First-principles data

Calculations on a shorted capacitor of wurtzite Al0.67Sc0.33N (0001) between Ti-ended TiN(111) electrodes (8 cation planes thick, ordered alloy with zigzag chains of the rarer cation, rock-salt TiN strained to fit the film, abrupt single-domain model, with Al in place of all the outermost cations at its top interface, polarized toward the top interface, at the interface that the polarization points away from) with r2SCAN+rVV10 (remark: not checked against measurements; the electrode is strained by up to 5.6%) yield an area-normalised count of contacts from film scandium to electrode titanium of 14.5 per nm², a minimum distance between Sc in the film and Ti in the electrode of 2.69 angstrom and an average Sc(film)–Ti(electrode) bond length of 3.18 angstrom.